Computed values

DFT (r2SCAN) run on Pt2CdCu (P4mm), in the unit cell of Pt2AuCu (remark: doubtful) finished: phonon-limited resistivity along the c axis at 300 K = 6.954 μΩ·cm
DFT (PBEsol) run on Nb3MoAl2C2 (P3m1) (remark: doubtful) finished: phonon-limited resistivity along the c axis at 300 K = 113.5 μΩ·cm
DFT (PBEsol) run on BaPdP (P6_3/mmc) (remark: doubtful) finished: phonon-limited resistivity along the c axis at 300 K = 359.7 μΩ·cm
DFT (r2SCAN) run on Nb2W3C2N3 (P-6m2) (remark: doubtful) finished: phonon-limited resistivity along the c axis at 300 K = 259.5 μΩ·cm
DFT (PBEsol) run on Y2LaInO (P4/mmm), in the unit cell of Y2ScInO (remark: doubtful) finished: phonon-limited resistivity along the c axis at 300 K = 26.57 μΩ·cm
DFT (PBEsol) run on ω-Zr (remark: doubtful: two programs disagree under PBEsol) finished: phonon-limited resistivity along the c axis at 300 K = 37.02 μΩ·cm; vs measured: Zr (α, P63/mmc): resistivity 41 μΩ cm (293 K)
DFT (PBEsol) run on Cu2Al7 (P-31m), in the unit cell of Ag2Al7 finished: phonon-limited resistivity along the c axis at 300 K = 9.415 μΩ·cm, conduction-electron mean free path at 300 K = 9.117 nm
DFT (r2SCAN) run on TaTiB4 (P6/mmm) (remark: doubtful: two programs disagree under PBEsol) finished: phonon-limited resistivity along the c axis at 300 K = 5.714 μΩ·cm
DFT (r2SCAN) run on Pd2Si (P4/nmm) finished: phonon-limited resistivity along the c axis at 300 K = 22.05 μΩ·cm, total EPC strength λ = 0.226, conduction-electron mean free path at 300 K = 15.95 nm; vs measured: Pd2Si (P-62m): resistivity 13.73 μΩ cm (single crystal, along c, 293 K)
DFT (r2SCAN) run on V3WSi2C2 (P3m1) (remark: doubtful) finished: phonon-limited resistivity along the c axis at 300 K = 50.51 μΩ·cm
DFT (PBEsol) run on Sr2NiCuSb2 (P-6m2) (remark: doubtful) finished: phonon-limited resistivity along the c axis at 300 K = 394.0 μΩ·cm